{"formula": "Al2O3/As-terminated In0.5Ga0.5As(001)", "case": "As atom (bonded to 1 H at 1.51 Å, 1 As at 2.44 Å, 1 Ga at 2.50 Å and 1 In at 2.71 Å; bonded to the added H; 1.4 Å into the In0.5Ga0.5As from the interface) at a regular As-As bond with added 2 H (charge +2; 1.1 Å into the In0.5Ga0.5As from the interface) in a stack", "xc": "HSE06 ΔSCF", "remark": "atoms' shifts narrowly missed their lab check; one small model of the interface; the alloy is an ordered stand-in; atoms move off their sites", "As 3d XPS chemical shift relative to the average binding energy inside defect-free In0.5Ga0.5As [eV]": 1.73}
{"formula": "bare Cu(110) surface", "case": "ordered monolayer of the phosphonic acid C6H7O3P (R-PO(OH)2 → RPO3H* + ½ H2, R = phenyl), areal density 4.46 nm⁻², 2-molecule supercell", "xc": "BEEF-vdW on rev-vdW-DF2 geometries", "remark": "not checked against measurements", "work function Φ of the uncoated substrate [eV]": 4.66}
{"formula": "pristine C54 TiSi2(001)", "case": "C atom (bonded to O and Mo, and to 2 Si and Ti of the surface; one of 2 alike) of intact adsorbed Mo(CO)6, surface coverage 0.64 nm⁻²", "xc": "PBEsol ΔSCF on r²SCAN+rVV10 geometries", "remark": "not checked against measurements; the thin slab distorts; the surface is metastable, as it has a lower form; at best metastable, as a reacted form is lower", "C 1s core-level shift (work function of the adsorbate-free surface added) with respect to C bound to O and Mo in gaseous molybdenum hexacarbonyl [eV]": -5.11}
{"formula": "Si(100)-(2×1), with one F on each dimer atom", "case": "N atom (in C8H24N4Ta; bonded to 2 C and Ta; N-C 1.45 Å, N-Ta 2.00 Å; one of 2 alike) of reacted Ta(NMe2)5 (split into C8H24FN4Ta (with F from the slab, with no bond to the surface) and C2H6N (on Si)), coverage 0.85 per nm²", "xc": "HSE06 ΔSCF on r²SCAN+rVV10 geometries", "remark": "not checked against measurements; other products may be lower", "N 1s core-level shift vs. N bonded to 2 C and Ta in gas-phase Ta(NMe2)5, averaged over 5 such atoms [eV]": 0.79}
{"formula": "bixbyite In2O3", "sg": "Ia-3", "case": "C on O's site next to W on In's site, in its lowest form at each charge", "xc": "DFT-HSE06", "remark": "not checked against measurements", "ΔEf (q = +1, EF = E_VBM) at a hydrostatic volume change ΔV/V0 = -1.5% [meV]": -19, "ΔEf (q = +1, EF = E_VBM) at a hydrostatic volume change ΔV/V0 = +1.5% [meV]": 16, "E_f(ε) − E_f(0) for charge state q = +1 with EF at the VBM, biaxial strain ε = -2% in the (001) plane, most favorable orientation [meV]": -11, "E_f(ε) − E_f(0) for charge state q = +1 with EF at the VBM, biaxial strain ε = +2% in the (001) plane, most favorable orientation [meV]": 49, "E_form(ε = -1%) − E_form(ε = 0), uniaxial σ ∥ [110], q = +1, EF = EV, lowest-energy orientation [meV]": -17, "E_form(ε = +1%) − E_form(ε = 0), uniaxial σ ∥ [110], q = +1, EF = EV, lowest-energy orientation [meV]": -12}
{"formula": "t-phase Hf0.5Zr0.5O2 (space group P42/nmc) with 6.25 cation% Sc and 6.25 cation% P", "case": "cell and ions relaxed to zero stress, single Hf14Zr14Sc2P2O64 SQS cell", "xc": "DFT (LDA)", "remark": "the same calculation in r2SCAN+rVV10 missed its lab check; the tetragonal cell is distorted, and is tetragonal only on average", "ΔE vs. Pca2_1 [meV per formula unit]": -85.0}
{"formula": "a-InGaZnO (In:Ga:Zn = 1:3:2)", "case": "O atom (bonded to 1 In, 1 Ga and 1 Zn; to 2 In and 2 Zn without the defect; 2.77 Å from the defect) at interstitial H (charge -1; as a hydroxyl; nearest metals Zn at 2.4 Å, Ga at 2.4 Å, In at 2.7 Å, Zn at 2.8 Å and Zn at 2.8 Å)", "xc": "DFT-r2SCAN", "remark": "such values missed their lab check; a learned potential made the glass; metals trap two of the electrons, and in HSE06 such forms are almost never as stable as charge +1", "¹⁷O NMR quadrupolar coupling parameter C_Q [MHz]": 4.06, "quadrupole asymmetry parameter η": 0.14}
{"formula": "clean Mo(110) surface", "case": "one impact of a neutral 25 eV Kr atom, θi = 0° from the normal, aim point 0.1 Å off the topmost Mo, impact parameter b = 0.10 Å (top Mo) and 1.47 Å (Mo, 2.1 Å deep), T_slab = 0 K, at peak projectile force F_max", "xc": "DFT-r2SCAN", "remark": "not checked against measurements; one trajectory, not a mean", "potential energy referenced to the undisturbed surface and a distant projectile [eV]": 14.85}